Zn2TiPbO6 (space group R3); WC; bulk modulus 176 GPa
antifluorite Ca₂Sn, -2% uniaxial strain along [001]; DFT (PBEsol); calculated band gap 0.54 eV [measured: unstrained Ca2Sn (Pnma): band gap = 0.9 eV (298 K, from conductivity slope or optical absorption edge, not stated which)]
alpha-Bi2SeO5 (space group Aem2); SevenNet-l3i5+D3(BJ) (machine-learned potential); lowest optical phonon at the zone centre (negative if imaginary) -41.07 cm⁻¹
SrMgAsBr (space group P4/nmm); PBE0-1/3; calculated band gap 3.28 eV
MoFeCoPb (space group F4̄3m); r2SCAN-L; volume 14.9 Å³/atom
Ir₃Zn (space group P4/mmm); SevenNet-l3i5 (machine-learned potential); elastic constant C44 78.64 GPa; Poisson's ratio (Hill average) 0.342; longitudinal speed of sound in a polycrystal 3.882 km/s; transverse speed of sound in a polycrystal 1.903 km/s; elastic Debye temperature 260.7 K
In3Ga2AsP4 (space group Imm2); HSE06 hybrid DFT; calculated smallest direct gap 1.394 eV; hole mass (harmonic mean over directions) 0.189 m_e
RuB (space group P6₃/mmc); DFT (PBEsol); lowest optical phonon at the zone centre (negative if imaginary) 205.6 cm⁻¹